{"formula": "hexagonal ruthenium (Ru)", "sg": "P6_3/mmc", "case": "Ca substituting for Ru at the I1 intrinsic stacking fault on (0001)", "xc": "r2SCAN", "remark": "this method missed its lab check; the reference site may not be converged", "change in fault energy per 1% of sites, estimated for a dilute random solid solution [mJ/m²]": -29.6}
{"formula": "cubic iridium (Ir)", "sg": "Fm-3m", "case": "lithium replacing iridium at the intrinsic stacking fault on the (111) plane", "xc": "r2SCAN", "remark": "this method missed its lab check", "change in fault energy per 1% of sites, estimated for a dilute random solid solution [mJ/m²]": -26.5}
{"formula": "cubic silver (Ag)", "sg": "Fm-3m", "case": "antimony replacing silver at the intrinsic stacking fault on the (111) plane", "xc": "r2SCAN (VASP)", "remark": "this method missed its lab check", "change in fault energy per 1% of sites, estimated for a dilute random solid solution [mJ/m²]": -3.1}
{"formula": "Au", "sg": "Fm-3m", "case": "Te on Au's site at the intrinsic stacking fault on (111)", "xc": "r2SCAN (VASP)", "remark": "this method missed its lab check", "change in fault energy per 1% of sites, estimated for a dilute random solid solution [mJ/m²]": -6.7}
{"formula": "Al", "sg": "Fm-3m", "case": "Ru on Al's site at the coherent twin boundary on (111)", "xc": "r2SCAN (VASP)", "remark": "this method missed its lab check; the reference site may not be converged", "change in fault energy per 1% of sites, estimated for a dilute random solid solution [mJ/m²]": 8.9}
{"formula": "cubic platinum (Pt)", "sg": "Fm-3m", "case": "zirconium replacing platinum at the intrinsic stacking fault on the (111) plane", "xc": "r2SCAN", "remark": "this method missed its lab check", "change in fault energy per 1% of sites, estimated for a dilute random solid solution [mJ/m²]": -12.4}
{"formula": "cubic indium antimonide (InSb)", "sg": "F-43m", "case": "arsenic replacing antimony at the intrinsic stacking fault on the (111) plane, charge state 0", "xc": "r2SCAN (VASP)", "remark": "not checked against measurements; no larger than its uncertainty", "change in the fault energy per 1% of sites (of the Sb sites, estimated for a dilute random solution) [mJ/m²]": 0.1}
{"formula": "cubic copper (Cu)", "sg": "Fm-3m", "case": "bismuth replacing copper at the intrinsic stacking fault on the (111) plane", "xc": "r2SCAN", "remark": "this method missed its lab check", "change in fault energy per 1% of sites, estimated for a dilute random solid solution [mJ/m²]": -9.7}
{"formula": "Rh", "sg": "Fm-3m", "case": "Ca on Rh's site at the coherent twin boundary on (111)", "xc": "r2SCAN", "remark": "this method missed its lab check", "change in fault energy per 1% of sites, estimated for a dilute random solid solution [mJ/m²]": -7.8}
{"formula": "Ti", "sg": "P63/mmc", "case": "Ag on Ti's site at the I2 stacking fault on (0001)", "xc": "r2SCAN", "remark": "this method missed its lab check; this method probably overstates the magnetism", "change in fault energy per 1% of sites, estimated for a dilute random solid solution [mJ/m²]": -22.9}
{"formula": "cubic indium phosphide (InP)", "sg": "F-43m", "case": "antimony replacing phosphorus at the intrinsic stacking fault on the (111) plane, charge state 0", "xc": "r2SCAN (VASP)", "remark": "not checked against measurements; no larger than its uncertainty", "change in the fault energy per 1% of sites (of the P sites, estimated for a dilute random solution) [mJ/m²]": 0.2}
{"formula": "AlSb", "sg": "F-43m", "case": "B on Al's site at the intrinsic stacking fault on (111), charge 0", "xc": "r2SCAN (VASP)", "remark": "not checked against measurements; no larger than its uncertainty", "change in the fault energy per 1% of sites (of the Al sites, estimated for a dilute random solution) [mJ/m²]": 0.0}